Formula & Space group & Theory & Result \\
\hline
cubic Cu7P & #225 & GFN1-xTB (tight binding) & Hill-averaged shear modulus G_H 18.06 GPa; Young's modulus (Voigt–Reuss–Hill average) 50.80 GPa; stiffness matrix element C11 103.3 GPa; stiffness matrix element C12 84.19 GPa; stiffness matrix element C44 27.62 GPa; ν_H 0.406 \\
rhombohedral Al3Ca2Zn & #166 & MACE-MPA-0 (machine-learned potential) & Hill-averaged shear modulus G_H 38.91 GPa; Young's modulus (Voigt–Reuss–Hill average) 94.47 GPa; stiffness matrix element C11 113.0 GPa; stiffness matrix element C12 30.90 GPa; stiffness matrix element C13 25.43 GPa; stiffness matrix element C33 106.4 GPa \\
tetragonal AgCuS4Tl2 & #121 & r²SCAN & Hill-averaged shear modulus G_H 17.39 GPa; Young's modulus (Voigt–Reuss–Hill average) 47.52 GPa; stiffness matrix element C11 73.85 GPa; stiffness matrix element C12 53.05 GPa; stiffness matrix element C13 52.41 GPa; stiffness matrix element C33 68.96 GPa \\
Rb6ICl5 & P-62m & PBEsol & Hill-averaged shear modulus G_H 6.91 GPa; Young's modulus (Voigt–Reuss–Hill average) 17.89 GPa; ω_max(Γ) of the simulation cell 133.4 1/cm; excess enthalpy over a mechanical mixture of P63/mmc RbI and P63/mmc RbCl 13.86 meV atom⁻¹; ν_H 0.294; polycrystalline P-wave velocity 2.790 km/s \\
orthorhombic Co4NiPt3 & #21 & PET-OMat-S (machine-learned potential) & Hill-averaged shear modulus G_H 83.54 GPa; Young's modulus (Voigt–Reuss–Hill average) 210.6 GPa; ν_H 0.260; polycrystalline P-wave velocity 4.256 km/s; isotropic aggregate V_S 2.423 km/s; Debye characteristic temperature from elastic data 342.5 K \\
tetragonal Ba2NSbSr & #123 & PET-MAD-S 1.6+D3(BJ) (machine-learned potential) & Hill-averaged shear modulus G_H 31.97 GPa; Young's modulus (Voigt–Reuss–Hill average) 78.02 GPa; stiffness matrix element C11 93.50 GPa; stiffness matrix element C12 17.11 GPa; stiffness matrix element C13 25.97 GPa; stiffness matrix element C33 93.45 GPa \\
cubic AlF6NaTl2 & #225 & SevenNet-l3i5 (machine-learned potential) & Hill-averaged shear modulus G_H 17.00 GPa; Young's modulus (Voigt–Reuss–Hill average) 44.95 GPa; stiffness matrix element C11 61.17 GPa; stiffness matrix element C12 32.67 GPa; stiffness matrix element C44 19.12 GPa; ν_H 0.322 \\
monoclinic HfO4ScTi2 & #10 & SevenNet-l3i5 (machine-learned potential) & Hill-averaged shear modulus G_H 72.48 GPa; Young's modulus (Voigt–Reuss–Hill average) 197.3 GPa; ν_H 0.361; polycrystalline P-wave velocity 6.726 km/s; isotropic aggregate V_S 3.133 km/s; Debye characteristic temperature from elastic data 475.6 K \\
monoclinic Cu2HfSe3 & #12 & PET-OMat-S (machine-learned potential) & Hill-averaged shear modulus G_H 22.59 GPa; Young's modulus (Voigt–Reuss–Hill average) 58.48 GPa; ν_H 0.294; polycrystalline P-wave velocity 3.310 km/s; isotropic aggregate V_S 1.787 km/s; Debye characteristic temperature from elastic data 214.5 K \\
orthorhombic Ga3NP2 & #44 & PET-OMAD-S (machine-learned potential) & Hill-averaged shear modulus G_H 57.64 GPa; Young's modulus (Voigt–Reuss–Hill average) 145.3 GPa; ν_H 0.260; Vickers hardness predicted by an empirical model 8.704 GPa; polycrystalline P-wave velocity 6.143 km/s; isotropic aggregate V_S 3.496 km/s \\
rhombohedral O3ZnZr & #148 & rigid-ion Morse (force field) & Hill-averaged shear modulus G_H 48.03 GPa; Young's modulus (Voigt–Reuss–Hill average) 130.1 GPa; stiffness matrix element C11 283.7 GPa; stiffness matrix element C12 117.8 GPa; stiffness matrix element C13 84.35 GPa; stiffness matrix element C33 214.7 GPa \\
tetragonal BrCl5Cs2Sn & #107 & PET-OMat-S+D3(BJ) (machine-learned potential) & Hill-averaged shear modulus G_H 5.91 GPa; Young's modulus (Voigt–Reuss–Hill average) 15.11 GPa; stiffness matrix element C11 20.41 GPa; stiffness matrix element C12 5.49 GPa; stiffness matrix element C13 8.68 GPa; stiffness matrix element C33 15.88 GPa \\
trigonal HgS8Zn7 & #156 & PET-MAD-S 1.6 (machine-learned potential) & Hill-averaged shear modulus G_H 29.70 GPa; Young's modulus (Voigt–Reuss–Hill average) 78.32 GPa; stiffness matrix element C11 111.8 GPa; stiffness matrix element C12 54.34 GPa; stiffness matrix element C13 44.81 GPa; stiffness matrix element C33 135.6 GPa \\
triclinic As3P5Ta4 & #1 & PBEsol & Hill-averaged shear modulus G_H 113.9 GPa; Young's modulus (Voigt–Reuss–Hill average) 277.6 GPa; ω_max(Γ) of the simulation cell 387.0 1/cm; excess enthalpy over a mechanical mixture of C2/m TaAs2 and C2/m TaP2 14.85 meV atom⁻¹; ν_H 0.218; polycrystalline P-wave velocity 5.824 km/s \\
orthorhombic Mg3MoP4 & #31 & PET-OMAD-S (machine-learned potential) & Hill-averaged shear modulus G_H 9.36 GPa; Young's modulus (Voigt–Reuss–Hill average) 26.65 GPa; ν_H 0.423; polycrystalline P-wave velocity 5.208 km/s; isotropic aggregate V_S 1.901 km/s; Debye characteristic temperature from elastic data 224.5 K \\
tetragonal AuBa4Ga & #123 & PBEsol & Hill-averaged shear modulus G_H 9.97 GPa; Young's modulus (Voigt–Reuss–Hill average) 25.09 GPa; stiffness matrix element C11 41.90 GPa; stiffness matrix element C12 12.39 GPa; stiffness matrix element C13 9.73 GPa; stiffness matrix element C33 19.76 GPa \\